TlMnAsI6 [P312], (11-20) face, 3.7 Å thick
functional: r2SCAN
electron affinity (EA): 4.3 eV

ordered In0.2Ga0.8Sb [Imm2], (100) face, 6.6 Å thick
functional: PBEsol
electron affinity (EA): 4.6 eV

tetragonal YOCl [P4/nmm], (100) surface, 3.9 Å film
functional: r2SCAN
electron affinity (EA): 1.9 eV

AuGaS2 [R-3m], (11-20) surface, 5.4 Å film
functional: HSE06
remark: doubtful: the cell's symmetry or starting geometry may have kept it from a lower structure
electron affinity (EA): 4.2 eV

GaAlSSe2 [Cc], (010) surface, 23.0 Å film
functional: PBEsol+D3(BJ)
electron affinity (EA): 3.7 eV

Pb2SnS2Se [P-3m1], (11-20) face, 8.4 Å thick
functional: r2SCAN+rVV10
electron affinity (EA): 3.4 eV

Sr2CaIn2As4 [C2/m], (010) face, 8.5 Å thick
functional: WC
electron affinity (EA): 3.3 eV

Mg2Ga2S5 [P-3m1], 2D sheet, 2L
functional: r2SCAN+D3(BJ)
electron affinity (EA): 3.8 eV

NaAlP2Se6, neutral point defect Al_Na in a sheet, 40-atom supercell
functional: r2SCAN
electron affinity (EA): 4.1 eV

SbS2 [C2/m], 2D sheet, 1 ML
functional: rVV10
electron affinity (EA): 4.2 eV

SrMg2As2 [P-3m1], (10-11) face, 13.5 Å thick
functional: PBEsol
electron affinity (EA): 2.5 eV

Pb3Sn2Se2Te3 [C2/m], (100) surface, 12.7 Å film
functional: SCAN+rVV10
electron affinity (EA): 4.1 eV